[r2SCAN] additional lanthanum atom in the amorphous W36Si14N50 matrix, initial guess: largest voids, structure relaxed, mean across sites (remark: not checked against measurements; a learned potential made the glass; the glass settled further at some sites): E_sol (ref. bulk La) = -2.80 eV
[r2SCAN ΔSCF] amorphous Ga-Zn-O with Ga:Zn = 5:1, Ga atom (neighbours O at 1.83, 1.88, 1.89 and 1.91 Å; nearest metal Ga at 3.00 Å; 2.52 Å from the defect) at an O vacancy (charge +2; the missing O was bonded to 3 Ga; nearest metals Ga at 2.2 Å, Ga at 2.5 Å, Ga at 2.6 Å, Ga at 3.1 Å and Zn at 3.1 Å) (remark: not checked against measurements; a learned potential made the glass; without the cell's charged background, about 0.2 eV higher per unit of positive charge): Ga 2p core-level binding energy shift relative to the Ga average in the defect-free film = 0.65 eV
[HISS + transition-state theory with r2SCAN prefactors] interstitial H in amorphous InGaZnO4 (cooled at 270 K/ps), 168-atom sample no. 5 (remark: a learned potential made the glass; the activation energy is too high, to judge by measurements): log10 of the defect diffusion coefficient in cm²/s at 100 °C, with the Fermi level at the CBM and trapping at charge -1 = -24.6, log10 of the defect diffusion coefficient in cm²/s at 200 °C, with the Fermi level at the CBM and trapping at charge -1 = -19.5, log10 of the defect diffusion coefficient in cm²/s at 300 °C, with the Fermi level at the CBM and trapping at charge -1 = -16.1, log10 of the defect diffusion coefficient in cm²/s at 400 °C, with the Fermi level at the CBM and trapping at charge -1 = -13.7
[PBEsol ΔSCF on r2SCAN+rVV10 geometries] bare W(110), Si atom (bonded to N and H, and to 3 W of the surface) of intact adsorbed SiH3(NiPr2), coverage 0.88 per nm² (remark: its lab check passed, but had no case like this; partly dissociated, with a bond stretched by over 18%; at best metastable, as a reacted form is lower): Si 2p3/2 core-level binding energy (CLBE, Fermi-level reference, aligned to one measured peak) = 100.38 eV
[B2GP-PLYP-D3(BJ)//ωB97X-D3(BJ)] gaseous Ti(OtBu)4, name: tetrakis(tert-butoxo)titanium (remark: not checked against measurements): ionization energy without geometry relaxation = 9.01 eV, adiabatic ionisation energy = 8.33 eV, electron affinity (adiabatic) = 0.27 eV, vertical photodetachment energy of the anion = 0.96 eV
[optB88-vdW on rev-vdW-DF2 geometries] clean Ag(111) single-crystal surface, ordered monolayer of the sulfonic acid C8H18O3S (R-SO3H → RSO3* + ½ H2, R = octyl) (remark: this kind of calculation missed its lab check): surface coverage that minimizes the energy per molecule (out of 3.47, 3.97 and 4.63) = 4.63 molecules/nm²
[DD-r2SCAN] 4H-silicon carbide, Al(C), quasi-cubic C site, spin moment 0 μB in charge state +5 and 1 μB in charge state +4 (remark: it has rearranged away from the named sites; an unsure charge correction; such values missed their lab check): ΔE_rel at q = +5, initial geometry q = +4 = 0.45 eV, Huang–Rhys factor S for relaxation in charge state +5 from the geometry of charge state +4 = 7.7, effective vibrational quantum ħΩ at charge +5 along the generalized coordinate Q between charge states +5 and +4 = 51 meV, ΔE_rel at q = +4, initial geometry q = +5 = 0.45 eV, Huang–Rhys factor S for relaxation in charge state +4 from the geometry of charge state +5 = 7.7, effective vibrational quantum ħΩ at charge +4 along the generalized coordinate Q between charge states +5 and +4 = 52 meV
[r2SCAN] amorphous In-Zn-O with In:Zn = 2:1, In atom (with a share of the trapped electrons; neighbours O at 2.12, 2.15, 2.28 and 2.56 Å; nearest metal In at 2.97 Å; 4.5 Å from the defect) at interstitial H (charge -1; as a hydroxyl; nearest metals Zn at 2.5 Å, Zn at 2.6 Å, In at 2.7 Å, In at 2.8 Å and In at 2.9 Å) (remark: not checked against measurements; a learned potential made the glass; metals trap two of the electrons, and in HSE06 such forms are almost never as stable as charge +1; includes a lasting rearrangement of the glass; without the cell's charged background, about 0.2 eV higher per unit of positive charge; with the core hole its sign may differ): initial-state ΔBE(In 1s) vs. the In mean in the defect-free film = 0.67 eV, In 1s binding energy shift without final-state effects, relative to the same atom in the absence of the defect = 0.23 eV
[LDA] tetragonal (P42/nmc) HfO2 co-doped with 6.25 at.% Al and 3.12 at.% W (cation basis), fully relaxed, single Hf29Al2WO64 SQS (remark: not checked against measurements; the tetragonal cell is distorted, and is tetragonal only on average): average high-frequency dielectric constant ε_∞ = 5.12
[HSE06 on r2SCAN geometries] amorphous In-Zn-O with In:Zn = 1:2, Zn atom (bonded to 4 O; 3.59 Å from the defect) at an O vacancy (charge +2; the missing O was bonded to 1 In and 3 Zn; nearest metals Zn at 2.5 Å, In at 2.8 Å, Zn at 2.9 Å, Zn at 3.0 Å and Zn at 3.1 Å) (remark: such values missed their lab check; a learned potential made the glass): ⁶⁷Zn quadrupolar coupling constant C_Q = 17.0 MHz
[ωB97M-V/SMD//B3LYP-D4] third TS in the Ge-Si bond-breaking reaction between NH2O⁻(aq) and the SiGe model cluster Ge(OH)3-SiH3, 3 further explicit waters, etchant at 1 mol/L, associative path; at this point: H transfer: charge of the central Ge in Knizia's intrinsic atomic orbital scheme = 1.74 e, q_IAO(leaving Si) = -0.04 e
[r2SCAN on r2SCAN+rVV10 geometries] bare Ge(100), with buckled dimers (p(2×2)), O atom (bonded to 2 O) of intact adsorbed O3, coverage 0.78 per nm² (remark: at best metastable, as a reacted form is lower; less sure, as electrons probably drifted into a level that the hole pulls down): Bader charge on core-ionised O, counting the hole's positive charge = -0.01 e, core-hole-induced increase in the adsorbate's Bader electron count (overestimates CT) = 0.57
[rev-vdW-DF2] dissociation of adsorbed Si3H8 into adsorbed SiH3SiHSiH3 and adsorbed H on the Si-terminated (011) surface of MnP-type RhSi (b < a < c setting) precovered with 8.8 Cl per nm², supercell area of 1.58 nm² (remark: this method missed its lab check on clean surfaces' barriers; the barrier may be far too high, as the path may not begin at the reactant's lowest pose; the layer rearranges into a higher form than its reference, and a lower one may exist; the barrier may be too low, as DFT didn't follow the whole path): barrier height from the adsorbed reactant to the transition state = 0.57 eV, E_a,app (from the gas-phase reactant) = -0.13 eV
[HSE06 on r2SCAN geometries] amorphous In-Ga-O with In:Ga = 3:1, O atom (bonded to 2 In and 1 Ga; 2.84 Å from the defect) at an O vacancy (charge 0; the missing O was bonded to 2 In and 2 Ga; nearest metals Ga at 1.7 Å, In at 2.3 Å, Ga at 2.4 Å, In at 2.5 Å and Ga at 3.5 Å) (remark: such values missed their lab check; a learned potential made the glass; the structure isn't a minimum in HSE06; it may ionize in a larger cell): NQCC C_Q for ¹⁷O = 5.88 MHz
[HSE06 on r2SCAN geometries] amorphous mixed oxide of indium, gallium and zinc in the atomic proportions 2:1:1, In atom (neighbours O at 2.08, 2.18, 2.21, 2.28 and 2.31 Å; H at 2.02 Å; nearest metal Zn at 2.96 Å; 2.02 Å from the defect) at an O vacancy with one H 2.0 Å away (charge 0; as H on metal; the missing O was bonded to 2 In and 2 Zn; the metals nearest to the vacant site are In at 2.1 Å, In at 2.2 Å, Zn at 2.2 Å, Zn at 2.4 Å and Zn at 3.4 Å) (remark: not checked against measurements; a learned potential made the glass; it may ionize in a larger cell; this method's Ga and In couplings were 30 to 70% too small in two measured radicals; the isotropic part lacks core polarization; this form is never the stable one in HSE06): isotropic hyperfine constant A_iso of ¹¹⁵In = 253 MHz, principal ¹¹⁵In hyperfine coupling constant of least magnitude = 243 MHz, ¹¹⁵In hyperfine interaction along the principal axis of second-strongest coupling = 244 MHz, principal value of A(¹¹⁵In) with the largest magnitude = 273 MHz
[r2SCAN+rVV10] antipolar orthorhombic (Pbca) Hf0.5Zr0.5O2 with Ba on 3.12% of the cation sites and compensating vacancies on 1.56% of the O sites, clamped to the polar phase's (111) plane at -3% biaxial strain, in its own lowest orientation, one quasi-random Zr16Hf15BaO63 cell (remark: not checked against measurements): shortest edge length of the pseudo-cubic unit cell = 4.972 Å, intermediate pseudocubic lattice constant = 5.052 Å, length of the longest pseudocubic cell edge = 5.202 Å
[transition-state theory on rev-vdW-DF2 with r2SCAN+rVV10's prefactor] a single Sb adatom on Si(100)-(2×1), with one H on each dimer atom (remark: the same calculation in r2SCAN+rVV10 missed its lab check on barriers): rate constant k_hop(25 °C) per path, easiest direction = 2.8e-18 s⁻¹, rate constant k_hop(100 °C) per path, easiest direction = 3.7e-12 s⁻¹, rate constant k_hop(250 °C) per path, easiest direction = 3.4e-05 s⁻¹, rate constant k_hop(400 °C) per path, easiest direction = 0.25 s⁻¹
[r2SCAN+rVV10] polar o-ZrO2 with 6.25% of the cations replaced by Sr and 3.12% of the O sites left vacant as compensation, (001) film, -2% biaxial strain, Zr30Sr2O62 SQS cell, homogeneous polarization switching via Pbcm with O crossing the cation planes (remark: this method missed its lab check; real films switch at far lower fields): intrinsic E_c from the steepest slope of the path (forward) = 16.6 MV/cm, backward intrinsic coercive field (maximum-slope estimate from the switching path) = 16.9 MV/cm
[r2SCAN] AgGaP2Se6 monolayer, CuInP2S6 structure type, undistorted form, lattice and atoms fully relaxed (remark: not checked against measurements; it has no polar well): relative energy with respect to the polar structure = -0.01 meV per 10-atom cell
[PBEsol on rescaled r2SCAN geometries] Ni2Al3 in P-3m1, free-standing 1.2 nm thick (11-20) film, 6 atomic layers, 300 K, current along [1-100] (remark: not checked against measurements): ballistic conductance per unit width for a Fermi level shift of -0.2 eV = 9.69 G₀/nm, ballistic conductance per unit width for a Fermi level shift of -0.1 eV = 8.89 G₀/nm, ballistic conductance per unit width for a Fermi level shift of +0.1 eV = 9.11 G₀/nm, ballistic conductance per unit width for a Fermi level shift of +0.2 eV = 9.67 G₀/nm
[PBE0-D3(BJ)//ωB97X-D3(BJ)] gaseous NbCl4(NEtMe), name: tetrachloro(ethylmethylamido)niobium (remark: not checked against measurements): ionization energy without geometry relaxation = 9.42 eV, vertical EA = 2.17 eV, electron affinity (adiabatic) = 2.54 eV, vertical photodetachment energy of the anion = 2.85 eV
[RPBE-D3(0) on r2SCAN+rVV10 geometries] one F atom on free-standing graphene with a 21.8° tilt boundary of pentagons and heptagons (remark: r2SCAN+rVV10 missed the one such barrier measured; bonds of the sheet break open; the atom probably desorbs more easily than it passes; partly strain, at r2SCAN+rVV10's lattice constant): activation barrier for migration from the landing site through the 2D layer = 5.25 eV
[RPBE//rev-vdW-DF2] adsorbed BH2Cl on Rh(100) (remark: the same calculation in rev-vdW-DF2 missed its lab check; some starts fell apart, so it may be short-lived): ΔE_ads (negative for stable adsorption) = -1.29 eV, formation energy taking BH3(g), HCl(g) and H2(g) as reference states = -2.17 eV
[RPBE at r2SCAN's lattice] 3C-gallium phosphide, Si(Ga)–H(i) center, charge 0, C3v symmetry, local vibrational mode: the highest of 4, mainly a stretch of Si-H: harmonic vibrational frequency (64-site supercell, single k-point) = 1779 cm⁻¹